Calculated properties

formula & symmetry & case & method & remark & relaxation energy (charge +1, from the geometry of charge 0) [eV] & Huang Rhys factor (charge +1, from the geometry of charge 0) & effective phonon energy (charge +1, along the +1/0 configuration coordinate) [meV] & relaxation energy (charge 0, from the geometry of charge +1) [eV] & Huang Rhys factor (charge 0, from the geometry of charge +1) & effective phonon energy (charge 0, along the +1/0 configuration coordinate) [meV] \\
\hline
monoclinic HfO2 & P21/c & interstitial Au, net spin 0 μB at charge +1 and 1 μB at charge 0 & HSE06 & one charge is never the lowest (negative U); such values missed their lab check & 1.16 & 31 & 32 & 1.18 & 33 & 31 \\